{"compound": "Al2PAs", "space_group": "R3m", "system": "Bi_As defect, 1/13 substitution", "method": "PBE", "remark": "doubtful: it includes the strain energy of another functional's geometry", "ΔE_sub [eV]": 1.73}
{"compound": "In2GaAlO6", "space_group": "P-6m2", "system": "Sn_In defect, 1/6 substitution", "method": "PET-OMat-S (machine-learned potential)", "ΔE_sub [eV]": 0.80}
{"compound": "GeSi4", "space_group": "Cm", "system": "P_Si defect (site 1 of 8), 1/24 substitution", "method": "vdW-DF-cx", "remark": "doubtful: it includes the strain energy of another functional's geometry", "ΔE_sub [eV]": 0.37}
{"compound": "CdZn3O4", "space_group": "R3m", "system": "Li_Zn defect (site 2 of 3), 1/12 substitution", "method": "PET-OMAD-S (machine-learned potential)", "ΔE_sub [eV]": 0.42}